{"compound": "Na3Ti8N12", "space_group": "#164", "method": "r²SCAN", "ΔH_f [eV/atom]": -1.44}
{"compound": "TlO(OH)", "space_group": "#36", "method": "r2SCAN+rVV10", "modulus of rigidity (G) [GPa]": 26, "E [GPa]": 70}
{"compound": "SrCa2(OH)F5", "space_group": "#166", "method": "HSE06", "calculated energy band gap [eV]": 6.50}
{"compound": "Cu2NiAl(001)", "space_group": "#51", "method": "r²SCAN", "remark": "on (001), next to Cu", "DFT-r2SCAN reaction barrier for H2 dissociation starting from the free molecule and clean surface [eV]": 0.32, "transition-state (TS) energy for H2 splitting at the r2SCAN level [eV]": 0.32, "r2SCAN dissociative adsorption energy of H2 (adjacent fragments) [eV]": -0.72}